Calculated properties

Interstitial Cl in Pt2Al3 (space group P-3m1) was studied in GGA-PBEsol (remark: not checked against measurements; a host atom left its site as it relaxed), where its relative formation energy of Cl (most stable site = 0) under extreme Pt-rich conditions, at which a native defect forms at no energy cost equals 0.07 eV, its relative formation energy of Cl (most stable site = 0) under extreme Al-rich conditions, at which a native defect forms at no energy cost equals 2.05 eV and its formation energy relative to the most stable Cl site, at the midpoint of the chemical potential range equals 0.92 eV.
Within r²SCAN, interstitial Cl in CuAl2 (space group I4/mcm) (remark: not checked against measurements) is found to have a relative formation energy of Cl (most stable site = 0) under extreme Cu-rich conditions, at which a native defect forms at no energy cost of 0.45 eV, a relative formation energy of Cl (most stable site = 0) under extreme Al-rich conditions, at which a native defect forms at no energy cost of 0.00 eV and a formation energy relative to the most stable Cl site, at the midpoint of the chemical potential range of 0.22 eV.
Within RPBE, off-center Cl on Zr's site in ZrSi (space group Cmcm) (remark: not checked against measurements) is found to have a relative formation energy of Cl (most stable site = 0) under extreme Zr-rich conditions, at which a native defect forms at no energy cost of 5.86 eV, a relative formation energy of Cl (most stable site = 0) under extreme Si-rich conditions, at which a native defect forms at no energy cost of 0.00 eV and a formation energy relative to the most stable Cl site, at the midpoint of the chemical potential range of 2.35 eV.
A chlorine interstitial defect in zirconium trialuminide (Al3Zr) (space group Pm-3m, #221) was studied in r²SCAN (remark: not checked against measurements), where its relative formation energy of Cl (most stable site = 0) under extreme Al-rich conditions, at which a native defect forms at no energy cost equals 3.27 eV, its relative formation energy of Cl (most stable site = 0) under extreme Zr-rich conditions, at which a native defect forms at no energy cost equals 2.53 eV and its formation energy relative to the most stable Cl site, at the midpoint of the chemical potential range equals 2.59 eV.